Q: What does DFT (r2SCAN) give for cubic NaReO4 (sodium perrhenate) (P-43m, no. 215)?
A: The magnetic moment is 0.0 μB per atom.

Task: estimate the DFT (PBE) result for LiCr2As3 (P63/mcm).
Answer: magnetic moment 0.7 μB per atom

Q: What does DFT (r2SCAN) give for tetragonal Sr3MnFeO7 (I4mm, no. 107) (remark: the magnetic order is undecided)?
A: The magnetic moment is 0.0 μB per atom.

Task: estimate the DFT (PBE) result for cubic TmPdSb (F-43m, no. 216) (remark: 4f moments left out).
Answer: magnetic moment 0.0 μB per atom

Q: What does DFT (PBE) give for Li2Sc4InAl (P4/mmm)?
A: The magnetic moment is 0.0 μB per atom.

Q: What does hybrid DFT (HSE06) give for triclinic Hf3TaON5 (P1, no. 1)?
A: The magnetic moment is 0.0 μB per atom.

Task: estimate the DFT (PBE) result for orthorhombic TiV2B2C (Cmmm, no. 65).
Answer: magnetic moment 0.0 μB per atom

Q: What does r²SCAN+rVV10 give for CaLu2Te4 (C2/m)?
A: The magnetic moment is 0.0 μB per atom.

Task: estimate the DFT (r2SCAN) result for orthorhombic Na2CoO3 (Fddd, no. 70).
Answer: magnetic moment 0.0 μB per atom

Task: estimate the DFT (r2SCAN) result for orthorhombic SrTaO2N (strontium tantalum oxynitride) (Ima2, no. 46).
Answer: magnetic moment 0.0 μB per atom

Task: estimate the r²SCAN+rVV10 result for orthorhombic MgMnS2 (Pnnm, no. 58).
Answer: magnetic moment 0.0 μB per atom

Q: What does r²SCAN+rVV10 give for trigonal Y2CI2 (P-3m1, no. 164)?
A: The magnetic moment is 0.0 μB per atom.

Task: estimate the DFT (PBE) result for cubic GaTa4Se8 (F-43m, no. 216).
Answer: magnetic moment 0.0 μB per atom

Task: estimate the r²SCAN+rVV10 result for scheelite-type potassium perrhenate.
Answer: magnetic moment 0.0 μB per atom

Task: estimate the r²SCANh result for trigonal Ba3Hf2GeO9 (P-3m1, no. 164).
Answer: magnetic moment 0.0 μB per atom

Task: estimate the DFT (r2SCAN) result for NaEuAu2 (Amm2).
Answer: magnetic moment 1.8 μB per atom

Q: What does DFT (PBE) give for monoclinic SnS2O7 (C2, no. 5)?
A: The magnetic moment is 0.0 μB per atom.

Task: estimate the r²SCAN+rVV10 result for orthorhombic LiMnAs (Pnma, no. 62).
Answer: magnetic moment 0.0 μB per atom

Q: What does r²SCAN+U+rVV10 give for Rb4Cr3Cl10 (P-1)?
A: The magnetic moment is 0.0 μB per atom.

Task: estimate the DFT (r2SCAN) result for cubic Sr2MnPtO6 (Fm-3m, no. 225).
Answer: magnetic moment 0.4 μB per atom

Task: estimate the r²SCANh result for tetragonal La2Pd2O5 (P4_2/m, no. 84).
Answer: magnetic moment 0.0 μB per atom

Task: estimate the r²SCAN+rVV10 result for tetragonal Cs2HgSnPo4 (I-42m, no. 121).
Answer: magnetic moment 0.0 μB per atom

Task: estimate the r²SCAN+rVV10 result for Th2Ni2I (P63/mmc).
Answer: magnetic moment 0.0 μB per atom

Task: estimate the DFT (r2SCAN) result for BaSiO3 (R-3m).
Answer: magnetic moment 0.0 μB per atom

Task: estimate the hybrid DFT (HSE06) result for trigonal BaAg2S2 (P-3m1, no. 164).
Answer: magnetic moment 0.0 μB per atom

Task: estimate the DFT (r2SCAN) result for Rb2Li3In3O7 (P31m).
Answer: magnetic moment 0.0 μB per atom

Task: estimate the DFT (r2SCAN) result for Pd3Si (Pnma).
Answer: magnetic moment 0.0 μB per atom

Q: What does r²SCAN+D4 give for rhombohedral (S6)2(SCl3)(AsCl6) (R3, no. 146)?
A: The magnetic moment is 0.0 μB per atom.

Q: What does DFT (PBE) give for cubic CsRh4P12 (Im-3, no. 204)?
A: The magnetic moment is 0.0 μB per atom.

Q: What does DFT (PBE) give for tetragonal Rb2LiLaH5 (P4/nmm, no. 129)?
A: The magnetic moment is 0.0 μB per atom.

Task: estimate the r²SCAN+U result for monoclinic Ce3U2O10 (C2/m, no. 12).
Answer: magnetic moment 0.3 μB per atom

Q: What does r²SCAN+rVV10 give for chalcopyrite zinc germanium nitride?
A: The magnetic moment is 0.0 μB per atom.